According to DFT-PBE, Ba<sub>3</sub>ZrTi<sub>2</sub>O<sub>9</sub> [Cmmm] (-0.8% uniaxial deformation along [100]) has an average volume per atom of 14 Å³/atom.